FrSbF6 (R-3) / r²SCAN / mean Bader charge (Fr) 0.98 e / mean Bader charge (Sb) 3.40 e / mean Bader charge (F) -0.73 e
Ti2RhAuAl2 (P-6m2) / r²SCAN / resistivity times mean free path along worst axis 23.2 ×10⁻¹⁶ Ω m²
Pd3AgZn4 (Pmmm) / r²SCAN / interband ε2 (0.5 eV) 94 / interband ε2 (0.75 eV) 29 / interband ε2 (1 eV) 13 / interband ε2 (1.25 eV) 8.7 / interband ε2 (1.5 eV) 6.0 / interband ε2 (2 eV) 5.3
HfZrW4 (F-43m) / r²SCAN / states at Fermi level with spin-orbit coupling 0.40 per eV per atom / cohesive energy with spin-orbit coupling 7.14 eV/atom
TlAg4F7 (P-1) / r²SCAN / calculated least direct gap with spin-orbit coupling 0.69 eV
Na2FeInO4 (P2/m) / r2SCAN+U / field gradient Vzz (Fe) 2.30 ×10²¹ V/m² / field gradient's asymmetry (Fe) 0.14 / field gradient Vzz (In) 5.31 ×10²¹ V/m² / field gradient's asymmetry (In) 0.31 / quadrupole coupling size (In) 99.2 MHz / highest NQR line (In) 16.4 MHz
LaP (P63/mmc) / r2SCAN+rVV10 / resistivity times mean free path along worst axis 467 ×10⁻¹⁶ Ω m²
Y4Co2Sn5 (C2/m) / r²SCAN / net magnetic moment 0.0 μB/atom
Sr3As (R-3m) / r2SCAN+rVV10 / net magnetic moment 0.2 μB/atom
WC-type TaAs / r²SCAN / formation energy -0.6 eV/atom
Y2RuPdGa4 (Amm2) / r²SCAN / quadrupole coupling size (Pd) 107 MHz / highest NQR line (Pd) 29.9 MHz
La3YP4 (P2/c) / r2SCAN+rVV10 / elastic constant (C46) 18.1 GPa